Computed values

Pb2ZrTiO6 (P4mm, #99) | MACE-MPA-0 (machine-learned potential) | energy relative to the P4/mmm phase: -52.63 meV per atom
NiCu (Cmmm, #65) | SevenNet-l3i5 (machine-learned potential) | energy relative to the P4/mmm phase: 24.06 meV per atom